According to SevenNet-0 (machine-learned potential), AgCuK4Cs6Sb4 (P2/m, monoclinic) has an energy of formation of -0.37 eV/atom.

At the r²SCAN+SOC level, lead incorporated on the ruthenium sublattice in L12 Ru3Nb (substituted fraction x = 1/24) (remark: doubtful: it includes the strain energy of another functional's geometry) shows a substitution energy of 0.76 eV.

According to optB88-vdW, hafnium incorporated on the zirconium sublattice (site 4 of 4) in VZr4CN4 (Cm, monoclinic) (substituted fraction x = 1/12) has a density of states within about 0.4 eV of the Fermi level of 0.401 states/eV per atom.

According to vdW-DF-cx, scandium incorporated on the hafnium sublattice in HfTe2 (P6_3mc, hexagonal) (substituted fraction x = 1/8) (remark: doubtful: it includes the strain energy of another functional's geometry) has a substitution energy of -0.78 eV.

According to DFT (LDA), a (110)-oriented surface of Al2Co3Mg (P4/mmm, tetragonal) (slab thickness = 8.1 Å) has a density of states within about 0.2 eV of the Fermi level of 1.221 states/eV per atom, a spin polarisation near the Fermi level of -56.48 % and a largest spin moment on one atom of 0.741 μB.

According to DFT-PBEsol, a (100)-oriented surface of Al3Ag4 (Immm, orthorhombic) (slab thickness = 4.6 Å) has a work function of 4.41 eV.

At the DFT-r2SCAN level, ordered Ga0.5Al0.5P0.75As0.25 (Cmm2, orthorhombic) shows a bulk modulus of 86 GPa.

At the r²SCAN+rVV10 level, a neutral sulfur monovacancy (site 4 of 4) in ordered PtSSe0.75Te0.25 (P3m1, trigonal) (36-atom supercell, referenced to the pure elements) shows a defect formation energy of 2.12 eV.